DFT results

We ran r²SCAN on the (110) surface of ScPd4Au4 (space group I4/mmm) and found that its work function is 4.90 eV.